Within PBEsol+DMFT, TiAuTl (space group F-43m) is found to have a largest paramagnetic-state d-shell local moment at long times of 0.065 μ_B and a largest instantaneous d-shell magnetic moment of 1.672 μ_B.